DFT results

monoclinic In4AlGaF12 (C2/m, No. 12) was studied in PET-MAD-S 1.6 (machine-learned potential), where its formation enthalpy equals -2.75 eV/atom.

Te on the S site (TeS) (next to 3 Sn) in monoclinic HfSn3S2Se6 (Pm, No. 6) (1 out of 8) was studied in B1WC (remark: doubtful), where its calculated largest gap near E_F equals 0.444 eV and its calculated HOMO-LUMO gap equals 0.444 eV.

Within PBEsol+D3, monoclinic ordered In0.75Ga0.25Se (Pm, No. 6) (remark: doubtful: it includes the strain energy of another functional's geometry) is found to have a formation enthalpy of -0.50 eV/atom.

The (001) surface of YIrSn (Pnma) (11.9 Å film) was studied in r²SCAN, where its surface energy equals 1.45 J m-2.